First-principles data

HSE predicts that C8H12O2S (P21, monoclinic) has a computed least direct gap of 5.65 eV and a computed band gap with spin-orbit coupling of 5.65 eV.

r²SCAN predicts that Ca3NbO6 (R-3, rhombohedral) has a mean Bader basin volume (Ca) of 12.1 Å³, a mean Bader basin volume (Nb) of 8.9 Å³ and a mean Bader basin volume (O) of 16.3 Å³.